Q: What does GGA-PBEsol give for the band of the antisymmetric C-H stretch of CH3 bonded to Si (2 modes per cell) at the reacting site after the step Ga(CH3)3(g) → Ga(CH3)2* + CH3* (at two bonded surface atoms (bare Si and bare Si)) on otherwise hydrogen-terminated Si(110) surface (1.3 nm² cell) (remark: the product may have lower forms)?
A: The intensity-weighted mean harmonic frequency is 3030 cm-1.

Task: estimate the GGA-PBEsol result for the band of the N-H stretch of NH bonded to two Hf and Mo (one mode per cell) at the reacting site after the step N-H* + MoO2Cl2 → N-MoO2Cl* + HCl on aminated monoclinic HfO2(001) bearing 3.8 μ-NH2 and 3.8 μ-OH per nm² (1.1 nm² cell) (remark: such values missed their lab check in r2SCAN+rVV10; the product may have lower forms).
Answer: harmonic normal-mode frequency 3401 cm-1

Task: estimate the GGA-PBEsol result for the band of the torsion of CH3 bonded to C (mixed with the Hf-N stretch of N bonded to two C and Hf; one mode per cell) at the reacting site after the step (O)2Hf(NEtMe)2* + H2O → (O)2Hf(NEtMe)(OH)* + HNEtMe (earlier: Hf(NEtMe)4 binds at O-H and loses NEtMe as HNEtMe, then the grafted group loses NEtMe as HNEtMe to another O-H) on amorphous SiO2 with 4.1 OH per nm² (1.5 nm² cell) (remark: such values missed their lab check in r2SCAN+rVV10; one small patch, and a learned potential made the glass; the product may have lower forms).
Answer: harmonic normal-mode frequency 286 cm-1

Task: estimate the rev-vdW-DF2 result for the band of the symmetric Mo-O stretch of O bonded to Mo and Ti (one mode per cell) at the reacting site after the step MoO2Cl* → MoO2* + Cl* (earlier: MoO2Cl2 dissociates at its bond to Cl) on anatase TiO2(101), bare (1.2 nm² cell) (remark: such values missed their lab check in r2SCAN+rVV10; the product may have lower forms).
Answer: harmonic normal-mode frequency 820 cm-1

Task: estimate the r2SCAN+rVV10 result for the band of the bend of OH bonded to two Zn (the lower in wavenumber of 2 such; one mode per cell) at the reacting site after the step O-H* + O-AlMe2* → (O)2AlMe* + CH4 (earlier: AlMe3 monomer binds at O-H and loses Me as CH4) on amorphous InGaZnO4 with 6.9 OH/nm² (1.2 nm² cell) (remark: such values missed their lab check in r2SCAN+rVV10; one small patch, and a learned potential made the glass; noisy force constants; the product may have lower forms).
Answer: harmonic normal-mode frequency 696 cm-1 and harmonic wavenumber ν̃ of the deuterated analogue (D instead of H) 506 cm-1

Task: estimate the rev-vdW-DF2 result for the band of the symmetric Hf-O stretch of O bonded to Hf and two Sn (mixed with the skeletal bend at Sn bonded to six O; one mode per cell) at the reacting site after the step HfCl4 → HfCl3* + Cl* on bare rutile SnO2(110) (1.3 nm² cell) (remark: such values missed their lab check in r2SCAN+rVV10; the product may have lower forms).
Answer: harmonic normal-mode frequency 631 cm-1

Q: What does r²SCAN give for a vacancy of Ge next to interstitial H in alpha-quartz GeO2 [P3121] (charge -1, C1 symmetry, local vibrational mode: the 3rd highest of 5, mostly of atoms other than the defect's H and O, in a phonon gap) (remark: its lab check passed, but had no case like this)?
A: The mode frequency (harmonic) is 792 cm-1, the ω_harm (72-site cell, 1 k-point) is 792 cm-1 and the harmonic wavenumber after ¹⁶O → ¹⁸O isotopic substitution of one oxygen atom 1.02 Å from the defect's hydrogen is 758 cm-1.

Q: What does GGA-PBEsol give for the band of the Ga-O stretch of O bonded to Ga and Mo (one mode per cell) at the reacting site after the step MoO2Cl2 → MoO2Cl* + Cl* on pristine β-Ga2O3(010) (1.4 nm² cell) (remark: such values missed their lab check in r2SCAN+rVV10; other bonds also changed, which the equation doesn't show; the product may have lower forms)?
A: The harmonic normal-mode frequency is 479 cm-1.